Calculated properties

With PBEsol on HSE06 geometries, we obtain for osmium substituting for hafnium (OsHf) in m-hafnium(IV) oxide (charge 0, spin 1, about C1 symmetry, nucleus: Hf with 7 O at 2.04 to 2.29 Å, 3.35 Å from the atom with the most spin, mean of 2 alike) (remark: hardly checked against measurements for such a metal; the isotropic part lacks core polarization) an isotropic ¹⁷⁷Hf hyperfine coupling a of 9.76 MHz and an axial ¹⁷⁷Hf hyperfine coupling b (A∥ = a + 2b) of 0.55 MHz.